Calculated properties

adsorbate-free Ir(111), surface Ir atom (bonded to 9 Ir, and to O of the adsorbate; 0.1 Å above the adsorbate-free surface's top heavy atom; one of 3 alike) beside intact adsorbed Ti(OiPr)4, adsorbed at a surface density of 0.63 × 10¹⁴ per cm² / r2SCAN+rVV10 / shortest Ir–Ir bond length 2.69 angstrom / maximum bond distance r_max(Ir–Ir) 2.81 angstrom / d(Ir–O_ads) 2.18 angstrom